DFT results

## BeCuGaTe3 [Cc]
MS1 results
calculated minimum direct band gap: 1.139 eV